With DFT-r2SCAN, we obtain for Ta4W3Cr (space group P4/mmm, #123) a Cr spin moment magnitude (with SOC) of 1.06 Bohr magnetons and a total spin magnetic moment with spin-orbit coupling of 0.71 μB per formula unit. Calculations on LiC5H3O4N2·H2O (space group P1, #1) with r²SCAN+rVV10 yield an electron effective mass at 7° from the b axis of 1.1 m0, an electron effective mass m_e* at 21° to [101] of 13 m0 and an electron effective mass m_e* at 7° to [10−1] of 18 m0. Calculations on C18H30O24Zn3 (space group C2, #5) with r²SCAN+rVV10 yield a volume per atom of 8.8 Å³/atom. Calculations on Sc2HfRh3Si3 (space group Amm2, #38) with DFT-r2SCAN yield a shear elastic modulus of 91.1 GPa, a Young's modulus of 233 GPa, a Poisson's ratio ν of 0.28, a crystal density of 7.79 g/cm³, a bulk modulus (K) of 177 GPa and a universal elastic anisotropy (A_U) of 0.26. With DFT-r2SCAN, we obtain for Sc4C2SbS (space group P-6m2, #187) a shear elastic modulus of 78.1 GPa, a Young's modulus of 192 GPa, a Poisson's ratio ν of 0.23, a crystal density of 4.45 g/cm³, a bulk modulus (K) of 117 GPa and a universal elastic anisotropy (A_U) of 0.03. Calculations on RbNaGeO3 (space group Pna21, #33) with DFT-r2SCAN yield an effective mass of electrons of 0.43 m0. Calculations on Rb3Pb2Br2Cl5 (space group I4/mmm, #139) with DFT-HSE06 yield a theoretical minimum direct band gap of 3.05 eV, a theoretical fundamental gap including spin–orbit effects of 2.02 eV and a theoretical direct band gap with SOC of 2.02 eV. With DFT-r2SCAN, we obtain for Ti3IrN (space group Cmcm) a volume per atom of 13.4 Å³/atom.